Calculated properties

Gd$_{2}$O$_{3}$ [R$\bar{3}$c]; MACE-MPA-0 (machine-learned potential); formation energy per atom: -3.59 eV per atom [lab value: Gd2O3 (phase not stated): formation enthalpy -1816 kJ/mol (from heat of combustion of Gd metal, per Gd atom)]